Computed values

Compound, Case, Functional, Remark, Segregation energy referenced to the identical defect in bulk MoSi₂ (negative values favor segregation) [eV]
diffusion of the Si self-interstitial along the coincidence interface of tetragonal MoSi2(110) with Si-terminated 3C-SiC(111), "matched at 4:9 surface cells, rotated by 0.1°, SiC strained by -2% and -2.3%", RPBE, the same calculation in r2SCAN missed its lab check; an idealized interface, -3.02
diffusion of the Si vacancy along the (103)[010] symmetric tilt grain boundary in C11b MoSi2, -, r2SCAN, not checked against measurements, -2.02
diffusion of the Si vacancy along the coincidence interface of tetragonal MoSi2(110) with Ti(0001), "matched at 4:9 surface cells, rotated by 0.1°, Ti strained by 2.8% and 2.5%", PBEsol, the same calculation in r2SCAN missed its lab check; an idealized interface, -1.68